DFT results

compound, system, method, remark, reaction entropy at 298 K and 1 bar [J/(mol K)], zero-point contribution to the reaction enthalpy [kJ/mol]
metathesis reaction MoH(O)2Br + AlH3 → MoH2(O)2 + AlH2Br in the gas phase, -, ωB97X-D3(BJ), -, 6.0, 3.9
reaction of TaCl4F with HF to form TaCl3F2 and HCl in the gas phase, -, ωB97X-D3(BJ), -, -1.8, -4.3
gas-phase oxidative addition Ru(acac)2(CO) + CH3CH2I → Ru(C2H5)(acac)2I(CO), acac: acetylacetonate, ωB97X-D3(BJ), the path may end in a higher isomer of the product, -190.2, 6.0
gas-phase reaction between SiHCl3 and GeH3 yielding SiHCl2 and GeH3Cl by abstraction, -, ωB97X-D3(BJ), -, 16.6, 3.7
the gas-phase protolysis SiCl4 + CH3CH2OH → SiCl3OCH2CH3 + HCl, -, ωB97X-D3(BJ), -, -6.1, -9.2
metathesis reaction HfHCl3 + SiH4 → HfH2Cl2 + SiH3Cl in the gas phase, -, ωB97X-D3(BJ), -, 18.8, -0.9
metathesis reaction BH(CH3)2 + AlH3 → BH2CH3 + AlH2(CH3) in the gas phase, -, ωB97X-D3(BJ), -, 21.4, 1.5
metathesis reaction MoO2Cl2 + In(CH3)3 → MoO2(CH3)Cl + In(CH3)2Cl in the gas phase, -, ωB97X-D3(BJ), -, -1.5, 2.3